First-principles data

Formula & Method & Remark & Adsorption energy referenced to the isolated gas-phase atom (negative if bound) [eV] \\
\hline
Y/W(100) (single adatom) & r²SCAN+rVV10 & this method missed its lab check on metal adatoms; the program warned about an electronic state; the slab's magnetism may be an artefact & -5.492 \\
single Pt adatom on Pt(111) under 3% biaxial tensile strain & r²SCAN+rVV10 & this method missed its lab check on metal adatoms; the slab's magnetism may be an artefact & -5.182 \\
lone Mo adatom on biaxially stretched graphene (1.5% tensile strain) & rev-vdW-DF2 & the same calculation in r2SCAN+rVV10 missed its lab check on metal adatoms; functionals disagree on its spin & -0.707 \\
a single Al adatom on Cu(111) under 1.5% of biaxial compression & RPBE & the same calculation in r2SCAN+rVV10 missed its lab check on metal adatoms & -2.579 \\